{"formula": "Al₃Ni₂Pt", "sg": "Pmmm", "case": "substitutional Ga impurity at the Al site (Ga_Al) (next to 6 Al, 6 Ni and 2 Pt), site fraction 1/12", "xc": "DFT-PBEsol", "density of states within about 0.4 eV of the Fermi energy [states/eV per atom]": 0.417}